Computed values

[r²SCAN] SiS2 [I213]: formation energy = -0.73 eV per atom [lab value: SiS2 (Ibam): formation enthalpy = -250.6 kJ/mol (298 K)]
[r2SCAN+rVV10] samarium nickel arsenide (Sm4Ni10As7) [P-6]: formation energy = -0.85 eV per atom
[r2SCAN+U] thallium vanadium oxide (Tl2VO4) [P-3m1]: formation energy = -1.68 eV per atom
[r²SCAN] Ca4Tb2Pb2CO [P4/mmm]: formation energy = -1.21 eV per atom
[r²SCAN] HfPd4Al [I4/mmm]: formation energy = -0.89 eV per atom
[GGA-PBEsol] vanadium technetium silicide (VTc2Si) [P4/mmm]: formation energy = -0.47 eV per atom
[r²SCAN] barium niobium oxide (Ba2Nb2O5) [P4/mmm]: formation energy = -2.75 eV per atom
[r²SCAN] CaV2O6 (calcium metavanadate) [P-3]: formation energy = -2.72 eV per atom [lab value: CaV2O6 (C2/m): formation enthalpy = -2330 kJ/mol (298 K)]
[r²SCAN] lanthanum iridium boride (La5Ir2B6) [R-3m]: formation energy = -0.56 eV per atom
[r²SCAN] Ac3ThBi4 intermetallic [R-3m]: formation energy = -1.16 eV per atom
[r2SCAN+U] magnesium iron titanium oxide (MgFeTi4O10) [Amm2]: formation energy = -3.06 eV per atom
[HSE] CsBC5 [P-6m2]: formation energy = -0.10 eV per atom
[r2SCAN+rVV10] ruthenium osmium germanide (RuOs3Ge4) [R3]: formation energy = 0.01 eV per atom
[r²SCAN] CuSc2PS2 [R3m]: formation energy = -1.55 eV per atom
[LDA] PdGa2 [Fm-3m]: formation energy = -0.46 eV per atom
[r²SCAN] strontium osmium platinum antimonide (SrOs3PtSb12) [R-3]: formation energy = -0.34 eV per atom
[r²SCAN] bixbyite indium(III) oxide [Ia-3]: formation energy = -1.85 eV per atom [lab value: formation enthalpy = -925.79 kJ/mol, or -1.919 eV/atom (cubic, 298.15 K)]
[r²SCAN] V7Fe17Ga8 [I4mm]: formation energy = -0.14 eV per atom
[r2SCAN+rVV10] CsRu(CN)3 [Fm-3m]: formation energy = -0.26 eV per atom
[r²SCAN] B2O3 (boron trioxide) [P3_121]: formation energy = -2.50 eV per atom [lab value: B2O3 (phase not stated): formation enthalpy = -1272.8 kJ/mol (298 K)]
[r2SCAN+rVV10] CoNi2Be3 intermetallic [P-3m1]: formation energy = -0.40 eV per atom
[HSE06+D3] AlNOF4 [P2_1]: formation energy = -2.31 eV per atom
[r²SCAN] barium tungsten oxide (Ba2WO5) [Cmc2_1]: formation energy = -2.86 eV per atom
[r2SCAN+rVV10] LiAsSe2 [Pm]: formation energy = -0.64 eV per atom